Simulation summary

PBE+D3(BJ) predicts that hexagonal PbHgSe2 (space group #187) (at 2 GPa) has a volume change of -5.868 %. PBEsol predicts that tetragonal In5AlP6 (space group #115) (at 1.5 GPa) has a volume change of -2.027 %. rVV10 gives GeSiP2 (space group P3m1) (at 0.5 GPa) a volume change of -1.673 %. PBE predicts that tetragonal Mg7MnAs4 (space group #111) (at 1 GPa) has a volume change of -2.477 %. r2SCAN gives rhombohedral Ag (space group #166) (at 8 GPa) a volume change of -6.229 %. PBEsol gives rhombohedral Ag5AsBr2 (space group #166) (at 0.5 GPa) a volume change of -1.059 %. PBEsol predicts that trigonal Ge5Si (space group #156) (at 1.5 GPa) has a volume change of -1.926 %. PBE+D3(BJ) gives Ta3SeI7 (space group P63mc) (at 8 GPa) a volume change of -14.30 %. PBE+D3(BJ) predicts that hexagonal TaSe2 (space group #194) (at 1 GPa) has a volume change of -2.171 %. PBEsol predicts that orthorhombic CuIn2 (space group #38) (at 2 GPa) has a volume change of -3.267 %. PBE gives trigonal HfTi2MoN4 (space group #156) (at 6 GPa) a volume change of -2.039 %. rev-vdW-DF2 gives hexagonal B6N5P (space group #189) (at 6 GPa) a volume change of -10.97 %. PBE gives rhombohedral ordered Hf0.4Zr0.6O2 (space group #166) (at 5 GPa) a volume change of -1.960 %. PBE gives rhombohedral AuGaTe2 (space group #166) (at 2 GPa) a volume change of -2.999 %. PBEsol predicts that BaZrO2Cl2 (space group P4mm) (at 4 GPa) has a volume change of -8.207 %. PBE gives trigonal TaZrN2 (space group #156) (at 6 GPa) a volume change of -2.980 %. r2SCAN predicts that tetragonal VHfZrNbO8 (space group #82) (at 4.5 GPa) has a volume change of -2.226 %. PBE predicts that tetragonal Bi2MnFeO6 (space group #123) (at 4 GPa) has a volume change of -2.258 %. PBE gives tetragonal LaTiO2S (space group #123) (at 12 GPa) a volume change of -7.557 %. PBEsol gives Sr2ZrTiO6 (space group I4/m) (at 1.5 GPa) a volume change of -0.877 %. PBE gives tetragonal ordered Sn0.5Ge0.5C7 (space group #115) (at 4 GPa) a volume change of -1.339 %. LDA gives Bi2TiAlO6 (space group I4/m) (at 3 GPa) a volume change of -1.373 %. PBEsol gives trigonal Hf2TiO6 (space group #164) (at 20 GPa) a volume change of -6.412 %. PBEsol gives trigonal Co5Ni3SiGe3 (space group #156) (at 12 GPa) a volume change of -4.805 %.